formula	system	method	remark	result
C on Si's site with added H near the interface of nitrided SiO2 on 4H-SiC(11-20)	0.9 Å into the 4H-SiC from interface 1	r²SCAN	one site in one model; the passivant doesn't stay bonded at the defect; not checked against measurements	passivation reaction energy referenced to H₂ molecules, with the Fermi level at midgap of 4H-SiC (negative = exothermic) -0.90 eV
N on Si's site with added H near the interface of SiO2 on Si0.75Ge0.25(001) strained to Si	3.8 Å into the Si0.75Ge0.25 from interface 1	HISS	one site in one model; the passivant doesn't stay bonded at the defect; not checked against measurements	defect passivation energy with a reservoir of H₂ molecules and a mid-gap Fermi level in Si₀.₇₅Ge₀.₂₅ (negative for an exothermic reaction) -0.89 eV